Within r²SCAN, Ga2SiTe [I-42d] (remark: doubtful) is found to have a conduction-band effective mass of 0.17 m_e.

KRhSe2 [P-3m1] was studied in OFR2, where its conduction-band effective mass equals 0.37 m_e.